When a pair made of a Be-for-Ga substitution and a missing N atom in alpha-GaN (spin magnetic moments of 1 and 0 μB in charge states +1 and 0, respectively) is calculated with HSE (remark: one charge is never the lowest (negative U); such energies were too low in their lab check), the vertical emission energy if radiative (electron capture at charge +1) is 1.32 eV, the vertical photoionization energy (electron release from charge 0) is 3.19 eV and the vertical photoionization energy (hole release from charge +1) is 1.90 eV.

We ran DD-r²SCAN on a pair made of a Cl-for-C substitution and a missing Si atom in 4H-SiC (at the h site of C and the k site of Si, spin moment 2 μB in charge state +1 and 1 μB in charge state 0) (remark: the spin is unsure; such values missed their lab check) and found that its vertical emission energy if radiative (electron capture at charge +1) is 1.49 eV, its vertical photoionization energy (electron release from charge 0) is 2.19 eV, its vertical emission energy if radiative (hole capture at charge 0) is 1.31 eV and its vertical photoionization energy (hole release from charge +1) is 2.01 eV.

We ran HISS on a pair made of an Al-for-Ga substitution and a missing Zn atom in InGaZnO₄ (P2/m) (cation-ordered structure, total magnetic moment 1 μB for q = +1 and 0 μB for q = 0) (remark: one charge is never the lowest (negative U); such values missed their lab check) and found that its vertical emission energy if radiative (electron capture at charge +1) is 0.48 eV, its vertical photoionization energy (electron release from charge 0) is 3.78 eV, its vertical emission energy if radiative (hole capture at charge 0) is 0.27 eV and its vertical photoionization energy (hole release from charge +1) is 3.56 eV.

We ran HSE on a pair made of a Ba-for-Hf substitution and a F-for-O substitution in m-HfO₂ (oxygen site having 3 hafnium neighbours, mean distance 2.08 Å, excess of spin-up over spin-down worth 1 μB at charge 0 and 0 μB at charge -1) (remark: one charge is never the lowest (negative U); the host also self-traps holes; such energies were too low in their lab check) and found that its vertical emission energy if radiative (hole capture at charge -1) is 0.16 eV and its vertical photoionization energy (hole release from charge 0) is 2.99 eV.

We ran r²SCAN on a Pd-for-Ga substitution in beta-Ga₂O₃ (gallium site having 6 oxygen neighbours, mean distance 2.00 Å, excess of spin-up over spin-down worth 0 μB at charge +1 and 1 μB at charge 0) (remark: such energies were too low in their lab check) and found that its vertical emission energy if radiative (electron capture at charge +1) is 0.17 eV and its vertical photoionization energy (electron release from charge 0) is 2.32 eV.

When an interstitial Ta atom in alpha-Al₂O₃ (spin magnetic moments of 1 and 2 μB in charge states +2 and +1, respectively) is calculated with HISS (remark: one charge is never the lowest (negative U); such values missed their lab check), the vertical emission energy if radiative (electron capture at charge +2) is 2.31 eV, the vertical photoionization energy (electron release from charge +1) is 4.63 eV, the vertical emission energy if radiative (hole capture at charge +1) is 4.82 eV and the vertical photoionization energy (hole release from charge +2) is 7.14 eV.

When an Ir-for-Zr substitution in m-ZrO₂ (spin magnetic moments of 2 and 1 μB in charge states +1 and 0, respectively) is calculated with HISS (remark: the spin is unsure; such values missed their lab check), the vertical emission energy if radiative (electron capture at charge +1) is 3.10 eV and the vertical photoionization energy (electron release from charge 0) is 4.98 eV.

When Ge on Si's site next to Pt on Si's site in diamond cubic Si (Fd-3m) (net spin 1 μB at charge +1 and 0 μB at charge 0) is calculated with HISS (remark: the spin is unsure; the pair isn't bound at some charges; such values missed their lab check), the vertical emission energy if radiative (electron capture at charge +1) is 0.73 eV, the vertical photoionization energy (electron release from charge 0) is 1.10 eV, the vertical emission energy if radiative (hole capture at charge 0) is 0.32 eV and the vertical photoionization energy (hole release from charge +1) is 0.69 eV.

When a pair made of a C-for-O substitution and an interstitial H atom in HfZrO₄ (Pc) (O position, neighbour shell 1 Hf + 2 Zr averaging 2.11 Å, spin moment 0 μB at q = +3, 1 μB at q = +2, metastable at q = +2) is calculated with DD-r²SCAN (remark: it has rearranged away from the named sites; one charge is never the lowest (negative U); the host also self-traps holes; such values missed their lab check), the vertical emission energy if radiative (hole capture at charge +2) is 0.64 eV and the vertical photoionization energy (hole release from charge +3) is 5.81 eV.

When an Al-for-Ti substitution in rutile TiO₂ (spin magnetic moments of 2 and 1 μB in charge states +1 and 0, respectively) is calculated with HISS (remark: depends on the cell's size; such values missed their lab check), the vertical emission energy if radiative (electron capture at charge +1) is 1.65 eV.

We ran r²SCAN on a substitutional Ag dopant in C (Fd3̄m) (spin magnetic moments of 2 and 1 μB in charge states -1 and -2, respectively) (remark: the spin is unsure; such energies were too low in their lab check) and found that its vertical emission energy if radiative (electron capture at charge -1) is 0.33 eV, its vertical photoionization energy (electron release from charge -2) is 0.54 eV, its vertical emission energy if radiative (hole capture at charge -2) is 3.82 eV and its vertical photoionization energy (hole release from charge -1) is 4.02 eV.

When a pair made of a C-for-Si substitution and a Hf-for-Si substitution in β-Si₃N₄ (P6₃/m) (spin magnetic moments of 0 and 1 μB in charge states -2 and -3, respectively) is calculated with HISS (remark: it has rearranged away from the named sites; such values missed their lab check), the vertical emission energy if radiative (electron capture at charge -2) is 0.49 eV, the vertical photoionization energy (electron release from charge -3) is 2.41 eV, the vertical emission energy if radiative (hole capture at charge -3) is 4.21 eV and the vertical photoionization energy (hole release from charge -2) is 6.14 eV.